a-InGaZnO (In:Ga:Zn = 1:3:6), In atom (neighbours O at 2.05, 2.07, 2.16 and 2.18 Å; nearest metal Zn at 3.04 Å; 3.99 Å from the defect) at an O vacancy holding one H (charge 0; as H on metal; the missing O was bonded to 2 Ga and 2 Zn; nearest metals Ga at 1.8 Å, Ga at 2.1 Å, Zn at 2.5 Å, Zn at 2.9 Å and Zn at 2.9 Å) | r2SCAN (remark: a learned potential made the glass; this form is never the stable one in HSE06) | net s spin on the atom (in its PAW sphere): 0.015 electrons | net p spin on the atom (in its PAW sphere): 0.020 electrons | net d spin on the atom (in its PAW sphere): 0.012 electrons
clean Ru(0001), band of the Ru-C stretch of CH bonded to two C and Ru (one mode per cell) at the reacting site after the step RuCp2 → C10H9Ru* + H* (RuCp2 dissociates at a C-H bond of a ring), 1.0 nm² cell | rev-vdW-DF2 (remark: such values missed their lab check in r2SCAN+rVV10; the product may have lower forms) | harmonic wavenumber: 369 cm-1
Si(111) with a monolayer of H (one on each outermost Si atom), etch step Br2(g) → Br (on a further Si) + Br (on a further Si), with the surface's Si-Si parted, and Si-H formed (the first reaction of Br2 near the Ge-Si back bond of (*Si)GeBr3), 1.15 nm² cell | RPBE//r2SCAN+rVV10 (remark: not checked against measurements) | adsorption energy before reaction (negative if bound): 0.12 eV | reaction energy (from the separated reactants to the product): 0.83 eV
WSSe/WSSe bilayer (AbA BcB, bottom layer S-W-Se, top layer Se-W-S, both read upward), under a vertical pressure of 1 GPa, sites lettered from the bottom, anions in capitals | rev-vdW-DF2 (remark: not checked against measurements; sensitive to the choice of valence shells) | interlayer spacing between the facing atomic planes: 3.114 Å
reaction Ni(Cp)* + H* → Ni* + CpH* on Al-terminated NiAl(100) | optB88-vdW//rev-vdW-DF2 (remark: the same calculation in rev-vdW-DF2 missed its lab check; the saddle is only one stage's, and another may be higher; DFT didn't follow the whole path) | activation barrier from the separately adsorbed reactants: 1.26 eV
a shorted capacitor of polar (Pca21) Hf0.5Zr0.5O2 (001) between W(110) electrodes, 8 cation planes thick, ordered alloy, bcc W strained to fit the film, abrupt single-domain model, polarization counted from cubic fluorite, with 1/2 N added for each outermost cation at its top interface, at the bottom electrode | TASK on r2SCAN+rVV10 geometries (remark: the same calculation in r2SCAN+rVV10 missed its lab check; includes any change in the interface's bonding) | change in the electron barrier on polarization switching (pointing away from the electrode minus toward it): -0.54 eV
added hydrogen atom in amorphous Ta75Si25, mean over cells, without zero-point energy | RPBE on rescaled r2SCAN geometries (remark: the same calculation in r2SCAN missed its lab check on diffusion barriers; a learned potential made the glass) | solution energy at the most stable site (per atom, from H2 gas): -0.29 eV
O-site F in amorphous In-Ga mixed oxide ([In]:[Ga] = 1:1), at an O site originally bonded to Ga at 1.98 Å, Ga at 2.04 Å, In at 2.16 Å, In at 2.54 Å | r2SCAN (remark: a learned potential made the glass; not checked against measurements; one site in one model) | Fermi level, counted upwards from the conduction band minimum, at which the ion takes two electrons and parts into a neutral O vacancy and a distant ion (charge +1): 1.01 eV
otherwise unpassivated AlSb(110) surface, reaction Cl* + H* → HCl(g) (recombinative desorption) at two bonded surface atoms (Al-Cl and Sb-H), 1.61 nm² cell | r2SCAN+rVV10 (remark: this method missed its lab check on barriers) | activation barrier: 1.45 eV | reverse barrier (from the adsorbed products): 0.15 eV | overall barrier (largest rise from any state to a later one, desorption included): 1.67 eV
CH3CH2CCH* → CH3CH2CC* + H* on Co/Si-terminated CoSi2(110) | RPBE//rev-vdW-DF2 (remark: not checked against measurements) | reaction energy (each species adsorbed separately): 0.96 eV
the reaction Al(CH3)3* → Al(CH3)2* + CH3* on Al-terminated γ-TiAl(110) precovered with 17.5 Al per nm², 1.37 nm² cell | optB88-vdW//rev-vdW-DF2 (remark: the same calculation in rev-vdW-DF2 missed its lab check on clean surfaces' barriers; an adsorbed state may be short-lived) | activation barrier from the adsorbed reactant: 0.03 eV | reverse activation barrier from the separately adsorbed products: 0.14 eV
initially bare HfN(100), after adsorbing 1.2 F per nm², 0.81 nm² cell | r2SCAN+rVV10 | work function: 2.98 eV | change in work function from the unmodified surface: 0.53 eV
monoclinic hafnia (P2_1/c), Sn–H defect pair (Sn_Hf–H_i), net spin 1 μB at charge -2 and 0 μB at charge -3 | HSE06 (remark: one charge is never the lowest (negative U); the pair isn't bound at some charges; the host also self-traps holes; such values missed their lab check) | emission width at 0 K (hole capture at charge -3): 0.51 eV
the aqueous cleavage of the Si-O bond of Si(OH)F2-OSiH3 (a cluster model of SiO2) by HF, 2 further explicit waters, etchant at 1 mol/L, associative path | PBE0-D3(BJ)/SMD//B3LYP-D4 (remark: this method missed its lab check; the change with temperature is unreliable) | log10 of the Eyring rate per bond in s⁻¹ (80 °C, 1 mol/L of etchant): 5.7
amorphous ZrF4, reaction Zr* + 4 F* + 2 CH3OH(g) → Zr vacancy + ZrF2(OCH3)2(g) + 2 HF(g) at a top Zr atom (originally bonded to 6 F), 1.39 nm² cell | HSE06-D3(BJ)//r2SCAN+rVV10 (remark: r2SCAN+rVV10 missed its lab check on which materials etch; one site of one small amorphous model) | overall reaction energy per atom removed: 3.46 eV
pristine (100) facet of TiN, one impact of a neutral 25 eV Ar atom, incident along the normal, on a line that passes 0.63 Å from N at the top and 1.49 Å from Ti 0.2 Å below the top, slab at 0 K, at the moment of the greatest force on the projectile | r2SCAN (remark: not checked against measurements; one trajectory, not a mean) | potential energy (relative to the slab at rest and the projectile far away): 14.74 eV
F-43m InSb host with scandium incorporated at 3.12% of the indium lattice positions (4.5×10²⁰ cm⁻³), periodic array of neutral dopants, at the undoped r2SCAN+rVV10 lattice, no spin-orbit coupling | LAK on r2SCAN geometries (remark: not checked against measurements) | dopant scattering potential for electrons (rms matrix element times cell volume, between states 0.83 Å⁻¹ apart and 0.74 eV from the band edge): 130 eV Å³
amorphous oxide of In and Ga in the atomic ratio 1:2, Ga atom (bonded to 4 O at 1.83 to 1.89 Å), defect-free, quenched sample 8 | r2SCAN (remark: such values missed their lab check; a learned potential made the glass) | quadrupole coupling C_Q of ⁷¹Ga: 23.3 MHz | field-gradient asymmetry η: 0.61
substitutional Ga on the As site near the interface of Al2O3 on In0.5Ga0.5As(110), 0.7 Å into the In0.5Ga0.5As from interface 1, the upper (110) face of In0.5Ga0.5As against Al2O3, at a site bonded to 1 Al + 2 Ga + 1 In, Fermi level at the VBM of In0.5Ga0.5As, against α-Ga and grey As | r2SCAN (remark: one site in one model; includes a wider rearrangement of the stack; not checked against measurements) | formation energy (charge +1): 0.34 eV
gas-phase protolytic ligand exchange Si(CH3)2(N(CH3)2)(OCH3) + CH3OH → Si(CH3)(N(CH3)2)(OCH3)2 + CH4 | transition-state theory with Eckart tunneling on r2SCAN-D4//ωB97X-D3(BJ) (remark: the same calculation in ωB97M-V missed its lab check on rates) | log10 of the rate constant in cm³ molecule⁻¹ s⁻¹ (100 °C, high-pressure limit): -37.6 | log10 of the rate constant in cm³ molecule⁻¹ s⁻¹ (200 °C, high-pressure limit): -33.0 | log10 of the rate constant in cm³ molecule⁻¹ s⁻¹ (300 °C, high-pressure limit): -30.0 | log10 of the rate constant in cm³ molecule⁻¹ s⁻¹ (400 °C, high-pressure limit): -27.8
gaseous BH(tBu)2, name: bis(tert-butyl)borane | ωB97M-V without VV10//ωB97X-D3(BJ) | dipole moment: 0.36 D
Ni/arsenene (adatom on a free-standing β-phase monolayer) | r2SCAN+rVV10 (remark: not checked against measurements) | binding energy of the free neutral atom to the sheet (positive if bound): 3.44 eV
a-InGaZnO (In:Ga:Zn = 2:1:2), O atom (neighbours Zn at 1.92 Å (which has 4 O), Zn at 2.00 Å (4 O), In at 2.05 Å (6 O)), defect-free, quenched sample 7, 1 eV broadening, energy scale calibrated to ZnO's measured peak | r2SCAN with half a core hole (remark: not checked against measurements; a learned potential made the glass) | peak cross-section of the O K-edge absorption (1st of 4 peaks): 0.77 Mb | peak cross-section of the O K-edge absorption (2nd of 4 peaks): 0.81 Mb | peak cross-section of the O K-edge absorption (3rd of 4 peaks): 0.85 Mb | peak cross-section of the O K-edge absorption (4th of 4 peaks): 0.60 Mb
insertion SiF4(g) + SiHCl(g) → SiHClFSiF3(g) | ωB97M-V//ωB97X-D3(BJ) | reaction enthalpy at 298 K: -146.3 kJ/mol | Gibbs energy of reaction at 100 °C and 1 bar: -94.2 kJ/mol | Gibbs energy of reaction at 200 °C and 1 bar: -79.5 kJ/mol | Gibbs energy of reaction at 300 °C and 1 bar: -64.9 kJ/mol | Gibbs energy of reaction at 400 °C and 1 bar: -50.4 kJ/mol
V/N co-substituted polar orthorhombic ZrO2, V at 12.5% of the cation sublattice and N at 6.25% of the anion sublattice, stress-free, one quasi-random Zr28V4O60N4 cell, lowest unconstrained path found for polarization reversal in 32 formula units | r2SCAN+rVV10 (remark: not checked against measurements; the polar phase is strongly distorted; a more distorted form of the stress-free polar phase is lower; its saddle is one of uniform reversal) | switching barrier: 18.9 meV per formula unit
gallium dangling bond back-bonded to three arsenic atoms near the interface of HfO2 with the (110) surface of GaAs, 1.0 Å into the GaAs from interface 2, the lower (110) face of GaAs against HfO2, total charge 0, reaction: Ga• + NH3 → Ga-NH2 + H | HSE06 (remark: one path at one site in one model; the released atom ends up bonded, not free; not checked against measurements) | reverse barrier: 0.99 eV
alpha-gallium(III) oxide (R-3c), oxygen vacancies, neutral | PBEsol (partly with r2SCAN force constants) + T-matrix (remark: not checked against measurements; the change in the bonds probably reaches beyond the atoms calculated; a lower structure may have been missed; this charge state may not be the stable one) | lowest resonant phonon-scattering frequency (sharp or broad, from the scattering phase shifts): 1.5 THz
polar orthorhombic (Pca21) Hf0.75Zr0.25O2 with uncompensated vacancies on 6.25% of the O sites, stress-free, one quasi-random Hf24Zr8O60 cell, uniform polarization reversal with oxygen crossing the cation planes, through Pbcm | HSE06 on r2SCAN+rVV10 geometries (remark: not checked against measurements) | switching barrier: 154.2 meV per formula unit
carbon (Fd-3m), Si-vacancy complex (Si_C–V_C), charge -1, spin 1/2, about C2h symmetry, nucleus: C with 4 C at 1.54 to 1.56 Å, 2.49 Å from the atom with the most spin, mean of 4 alike | HSE06 | principal ¹³C hyperfine value (smallest in size): 4.60 MHz | principal ¹³C hyperfine value (middle in size): 4.72 MHz | principal ¹³C hyperfine value (largest in size): 9.38 MHz | core-polarization part of the isotropic ¹³C hyperfine coupling: -1.59 MHz
GaN (P63mc), Na on Ga's site at the threading edge (a-type) dislocation, Burgers vector 1/3⟨11-20⟩, line along [0001], glide plane (1-100), core structure: 8 ring, one defect per 10.4 Å of line | r2SCAN (remark: this method missed its lab check in Si; the clean core has a lower form, which was corrected for; the core shifts or is rebuilt, so it depends on the defects' spacing) | binding energy to the dislocation (positive if they attract, Fermi level 0.5 eV above the valence band): 3.15 eV | binding energy to the dislocation (positive if they attract, Fermi level 2.03 eV above the valence band): 2.37 eV
molybdenite (molybdenum disulphide) (P6_3/mmc), N–W defect pair (N_S–W_Mo), 2H polytype, at the measured lattice, charge 0, Cs symmetry | r2SCAN | bond length N-W (at the defect): 1.990 Å | net spin moment: 1 μB
Pd (Fm-3m), in tension along [100], other stresses relaxed | r2SCAN (remark: a lower, probably false magnetic state was set aside; past the first instability in r2SCAN) | distance between the Pd-Pd neighbours that the load stretches most (at 7.5% tensile strain): 2.833 Å | distance between the Pd-Pd neighbours that the load stretches most (at 10% tensile strain): 2.860 Å | distance between the Pd-Pd neighbours that the load stretches most (at 12.5% tensile strain): 2.890 Å | distance between the Pd-Pd neighbours that the load stretches most (at 15% tensile strain): 2.921 Å | distance between the Pd-Pd neighbours that the load stretches most (at 17.5% tensile strain): 2.954 Å | distance between the Pd-Pd neighbours that the load stretches most (at 20% tensile strain): 2.988 Å